isolated TiO2(001) slab of 6 cation planes built from the α-PbO2-like Pbcn phase, indexed on a 4.5 × 5.5 × 4.9 Å cell, bare | HSE06 on r²SCAN+rVV10 geometries (remark: not checked against measurements; these methods wrongly put other TiO2 phases below rutile) | energy relative to the bulk rutile (P42/mnm) phase 295.6 meV per cation | energy of the crystal that it was cut from relative to the bulk rutile (P42/mnm) phase -6.7 meV per cation